DFT results

Crystal	Space group	System	measured	Functional	Remark	Surface energy σ [J m-2]
Be3ZnSTeSe2	Cm, monoclinic	(010) surface plane, film thickness 15.2 Å	-	DFT-PBE	-	0.56
PtTe	R-3m, rhombohedral	(11-20) surface plane, film thickness 5.9 Å	-	DFT-PBE	-	0.88
face-centered cubic palladium	-	(001) surface plane, film thickness 9.7 Å	Pd (fcc, Fm-3m): mean surface energy = 2.1 J/m²	DFT-PBE	doubtful: it includes the strain energy of another functional's geometry	1.49
TiTaSi4	Amm2, orthorhombic	(010) surface plane, film thickness 3.5 Å	-	DFT (LDA)	doubtful: it includes the strain energy of another functional's geometry	2.45
ZrNbN2	P-6m2, hexagonal	(11-20) surface plane, film thickness 4.6 Å	-	r2SCAN+rVV10	doubtful: it includes the strain energy of another functional's geometry	2.77
NbAl5	P6_322, hexagonal	(10-10) surface plane, film thickness 4.3 Å	-	DFT-r2SCAN	-	1.83
orthorhombic iron disulfide	-	(010) surface plane, film thickness 5.4 Å	-	DFT-PBE	doubtful	1.16
hcp Cu	P63/mmc	(0001) surface, 8.3 Å film	Cu (Fm-3m): mean surface energy = 1.65 J/m² (solid-vapour)	DFT-PBE	-	1.28
SiPb	P6_3mc, hexagonal	(10-10) surface plane, film thickness 3.8 Å	-	SevenNet-0 (machine-learned potential)	-	0.41
In2GaSb3	Imm2	(010) surface, 6.8 Å film	-	DFT-PBE	doubtful: it includes the strain energy of another functional's geometry	0.40
TiVO4	P-42_1m, tetragonal	(100) surface plane, film thickness 6.8 Å	-	DFT-r2SCAN	doubtful: it includes the strain energy of another functional's geometry	0.83
PtSn4	Ccce	(110) surface, 8.3 Å film	-	SevenNet-l3i5 (machine-learned potential)	-	0.42
Ni3Cd2Sn2	C2/m	(001) surface, 9.8 Å film	-	MACE-MPA-0 (machine-learned potential)	-	0.79
B3AlP2As2	Cm, monoclinic	(010) surface plane, film thickness 3.4 Å	-	DFT (LDA)	doubtful: it includes the strain energy of another functional's geometry	0.90
MoAlB MAB phase	Cmcm, orthorhombic	(001) surface plane, film thickness 6.2 Å	-	WC	doubtful: it includes the strain energy of another functional's geometry	3.10
rubidium graphite (RbC8)	P6/mmm, hexagonal	(10-10) surface plane, film thickness 8.5 Å	-	DFT (LDA)	-	3.12